DFT results

[transition-state theory on HSE06-D3(BJ)//r²SCAN+rVV10] α-cristobalite SiO₂(101) with 4.9 × 10¹⁴ NH₂ groups per cm², reaction N-H* + HfCl4 → N-HfCl3* + HCl (first ligand exchange), lateral cell area of 1.63 nm² (remark: r2SCAN+rVV10 missed its lab check on barriers; the products lie above the transition state; the surface is metastable, as it has a lower form): log10 of the rate constant of crossing the barrier in s⁻¹ (from the adsorbed state, 100 °C) = -1.9, log10 of the rate constant of crossing the barrier in s⁻¹ (from the adsorbed state, 200 °C) = 1.0, log10 of the rate constant of crossing the barrier in s⁻¹ (from the adsorbed state, 300 °C) = 3.0, log10 of the rate constant of crossing the barrier in s⁻¹ (from the adsorbed state, 400 °C) = 4.4
[r²SCAN + transition-state theory] H interstitial in amorphous InGaZnO₄, 168-atom cell, configuration 1 (remark: a learned potential made the glass; the activation energy is too high, to judge by measurements): activation energy of the defect's diffusivity (charge +1, 100 to 400 °C) = 1.13 eV, log10 of the diffusivity's Arrhenius prefactor in cm²/s (charge +1, 100 to 400 °C) = -1.2